Computed values

With PBEsol, we obtain for neutral Al(Pt) in TiPtCuAl (space group F-43m, cubic) (32-atom host supercell) a density of states within about 0.4 eV of the Fermi level of 0.450 states/eV per atom.
With HSE06, we obtain for Ga(B) in CuAl2-type dichromium boride (1 of 8 replaced) a density of states within about 0.4 eV of the Fermi level of 0.472 states/eV per atom.